Simulation summary

MACE-MPA-0+D3(BJ) (machine-learned potential) gives Ba2Hf3O12Sr2Zr (P-1, triclinic) a volume of 14.3 Å³/atom.